Computed values

With DFT-HSE06, we obtain for a Ta_i center in Si (charge +1, spin 1, about C3v symmetry, nucleus: Si with 4 Si at 2.34 to 2.46 Å and 1 Ta at 2.81 Å, 2.81 Å from the atom with the most spin, mean of 3 alike) (remark: the ground state is unsure; sensitive to the k-mesh) a net spin on the atom (in its Voronoi cell) of 0.060 electrons, a net p spin on the atom (in its PAW sphere) of 0.011 electrons and a net d spin on the atom (in its PAW sphere) of 0.002 electrons.
With DFT-HSE06, we obtain for a Fe_Ga center in InGaZnO4 (space group P2/m, No. 10) (Ga and Zn ordered in rows, charge +1, spin 2, about Cs symmetry, nucleus: Ga with 5 O at 1.87 to 2.15 Å, 3.32 Å from the atom with the most spin, mean of 2 alike) a net spin on the atom (in its Voronoi cell) of 0.005 electrons, a net s spin on the atom (in its PAW sphere) of 0.002 electrons, a net p spin on the atom (in its PAW sphere) of 0.003 electrons and a net d spin on the atom (in its PAW sphere) of 0.002 electrons.
With PBEsol on HSE06 geometries, we obtain for the Al_Si-H_i associate in Si2N2O (space group Cmc2_1, No. 36) (charge +1, spin 1/2, about C1 symmetry, nucleus: Si with 1 O at 1.60 Å and 3 N at 1.70 to 1.77 Å, 1.77 Å from the atom with the most spin) a net spin on the atom (in its Voronoi cell) of -0.004 electrons.
With r2SCAN on HSE06 geometries, we obtain for a Ta_i center in beta-Si3N4 (charge 0, spin 1/2, about S6 symmetry, nucleus: Ta with 6 N at 2.44 Å and 6 Si at 2.76 Å, part of the defect and with the most spin) a net spin on the atom (in its Voronoi cell) of 0.764 electrons.
Calculations on the La_Hf-Va_O associate in monoclinic HfO2 (charge +2, spin 1/2, on the O site with 3 Hf at a mean 2.08 Å, about C1 symmetry, nucleus: Hf with 7 O at 2.03 to 2.59 Å, 2.59 Å from the atom with the most spin) with PBEsol on HSE06 geometries yield a net spin on the atom (in its Voronoi cell) of -0.003 electrons.
With DFT-HSE06, we obtain for a Fe_i center in zincblende Si0.5Ge0.5 (an ordered alloy, charge 0, spin 1, about Td symmetry, nucleus: Si with 4 Ge at 2.40 Å, 8.2 Å from the atom with the most spin, mean of 24 alike) a net spin on the atom (in its Voronoi cell) of -0.001 electrons.
Calculations on B on C's site in 4H-SiC (space group P63mc) (4H polytype, charge 0, spin 1/2, on the quasi-cubic site of C, about C1 symmetry, nucleus: Si with 4 C at 1.88 to 1.90 Å, 4.77 Å from the atom with the most spin, mean of 2 alike) with DFT-HSE06 yield a net spin on the atom (in its Voronoi cell) of 0.012 electrons, a net s spin on the atom (in its PAW sphere) of -0.001 electrons, a net p spin on the atom (in its PAW sphere) of 0.007 electrons and a net d spin on the atom (in its PAW sphere) of 0.005 electrons.
With DD-PBE0 on HSE06 geometries, we obtain for an In_i center in InP (charge +2, spin 1/2, about Td symmetry, nucleus: In with 4 P at 2.62 Å and 6 In at 3.14 Å, part of the defect and with the most spin) a net spin on the atom (in its Voronoi cell) of 0.221 electrons.
With DFT-HSE06, we obtain for a Mg_Sn center in rutile SnO2 (charge 0, spin 1, about C2v symmetry, nucleus: Sn with 6 O at 2.01 to 2.15 Å, 2.15 Å from the atom with the most spin, mean of 2 alike) a net spin on the atom (in its Voronoi cell) of -0.006 electrons, a net s spin on the atom (in its PAW sphere) of -0.004 electrons, a net p spin on the atom (in its PAW sphere) of -0.007 electrons, a net d spin on the atom (in its PAW sphere) of -0.002 electrons and a net f spin on the atom (in its PAW sphere) of 0.001 electrons.
Calculations on a Va_Hf center in HfSiO4 (space group I4_1/amd, No. 141) (charge +1, spin 1/2, about C1 symmetry, nucleus: Si with 4 O at 1.60 to 1.70 Å, 1.7 Å from the atom with the most spin) with PBEsol on HSE06 geometries (remark: the state is in doubt) yield a net spin on the atom (in its Voronoi cell) of -0.006 electrons.
Calculations on the C_O-Cu_i associate in α-quartz SiO2 (space group P3_221, No. 154) (charge +1, spin 1, about C1 symmetry, nucleus: Si with 3 O at 1.61 to 1.62 Å and 1 C at 1.79 Å, 1.79 Å from the atom with the most spin) with PBEsol on HSE06 geometries (remark: the ground state is unsure) yield a net spin on the atom (in its Voronoi cell) of 0.036 electrons.